First-principles data

r2SCAN run on TiRhIr2 [P4/mmm] (remark: metallic, and in good metals electrons carry most of the heat) finished: K/G = 1.74, longitudinal elastic wave velocity (v_l) = 5.78 km/s, transverse sound velocity = 3.30 km/s, average sound velocity = 3.66 km/s, Debye temperature (Θ_D) = 451 K, minimum lattice thermal conductivity = 1.2 W/m·K
r2SCAN+rVV10 run on BaAg5Se4 [Immm] (remark: metallic, and in good metals electrons carry most of the heat) finished: K/G = 3.87, longitudinal elastic wave velocity (v_l) = 3.28 km/s, transverse sound velocity = 1.44 km/s, average sound velocity = 1.62 km/s, Debye temperature (Θ_D) = 167 K, minimum lattice thermal conductivity = 0.41 W/m·K